Computed values

SSe7 (I4/mmm) by PBE (remark: doubtful: the cell and its end members may not have kept one structure) -> mixing energy relative to S and Se in the Cmmm structure 4.098 meV per atom
AlCoNiRu (F-43m) by PBEsol -> C12 202.7 GPa, C44 156.2 GPa, largest atomic spin magnetic moment 0.969 μB, VRH Poisson's ratio 0.348
Nb2O10TaV (P-4), neutral tantalum-on-niobium antisite (Ta_Nb), 28-atom cell, μi = μi(pure element) by TPSS (remark: doubtful: it includes the strain energy of another functional's geometry) -> defect formation energy -0.5 eV
NiH (Fm-3m), (110) surface, 5.3 Å film by revPBE -> surface energy 1.5 J m-2
Ge2Hf3 (P4/mbm), neutral vacant hafnium site (Va_Hf) (6-fold site), 30-atom host supercell by PBE -> mean density of states in a window of roughly ±0.4 eV centred on EF 0.665 states/eV per atom
C2MgO6Sr (Pmc21) by PBEsol -> electron band mass 1.42 m_e
GaBPAs (P3m1), neutral P-on-B antisite, 36-atom cell, from the pure elements by r²SCAN -> defect formation energy 1.1 eV
As2Ga5P3(11-20) (R3m), t_film = 5.9 Å by PBE0 -> conduction band minimum below the vacuum level 4.3 eV